CsAlS2 in R-3m | HSE06 hybrid DFT | calculated direct band gap 3.405 eV | harmonic average of the effective mass of holes over crystal directions 0.674 m₀
Cs3NaSe4 in Immm, no. 71 | B1WC | calculated direct band gap 2.083 eV